Computed values

| Compound | Symmetry | Case | Method | Remark | Result |
|---|---|---|---|---|---|
| SiGe9 | R3m | - | DFT (LDA) | doubtful: the gap is so narrow that the bands may be inverted | mean electron mass 0.02 m_e |
| Na4HgCrO5 | Cmcm | - | PBE+U | - | volume 14.3 Å³/atom |
| MnFe4Pt2Ni3 | Pm | -1% uniaxial strain along [010] | MACE-MPA-0 (machine-learned potential) | - | energy relative to the unstrained cell 0.884 meV/atom; uniaxial stress, positive in tension -2.259 GPa |
| Ti2SeS | P-6m2 | - | DFT-PBEsol | - | density of states within about 0.2 eV of the Fermi level 0.599 states/eV per atom; mean Fermi velocity 2.416 10⁵ m/s |
| gamma-MoC | P-6m2 | - | DFT-PBEsol | - | volume 10.1 Å³/atom |
| ordered AlP0.5Sb0.5 | R3m | at p = 4 GPa | PBE+D3(BJ) | without LO-TO splitting | top optical phonon 448 cm-1 |
| TaNbCN | P4/mmm | (100) plane strained biaxially by +2.4% | DFT-r2SCAN | - | lattice constant c 4.564 Å; density 11.03 g/cm³; mean distance to the nearest neighbour 2.224 Å; shortest distance from N to its first shell of neighbours 2.224 Å; longest distance from N to its first shell of neighbours 2.282 Å; strain normal to the (100) plane -1.637 % |
| Mn2PBr | R3m | at p = 2 GPa | DFT-PBE | not the ground state | change in volume -21.72 % |
| Tl2CoAlF7 | Imma | - | DFT-r2SCAN | - | net moment 0.00 μB/atom |
| Ga4NPAs2 | I-4 | (001) plane strained biaxially by +1% | DFT-PBEsol | - | mean electron mass 0.05 m_e |
| Fe3Co2Pt | P-3m1 | - | optB86b-vdW | doubtful: it includes the strain energy of another functional's geometry | energy of formation -0.01 eV/atom |
| ordered Si0.25Ge0.75 | P3m1 | (0001) plane strained biaxially by +3% | DFT-PBEsol | - | strain normal to the (0001) plane -0.913 % |
| rock-salt InSb | - | (001) biaxial strain, ε∥ = +1.5%, ε⊥ = 0 | DFT-r2SCAN | - | density of states within about 0.2 eV of the Fermi level 0.628 states/eV per atom; mean Fermi velocity 9.608 10⁵ m/s; energy relative to the unstrained cell 5.106 meV/atom; mean in-plane stress, positive in tension 1.816 GPa |
| ordered In0.75Ga0.25N | P-43m | - | HSEsol | - | computed smallest direct gap 0.965 eV |
| SiGe5Sb8 | Pm | - | DFT-r2SCAN | - | volume 33.6 Å³/atom |
| SeS2 | C2 | (010) plane strained biaxially by +1% | PBE0 | - | computed smallest direct gap 2.940 eV |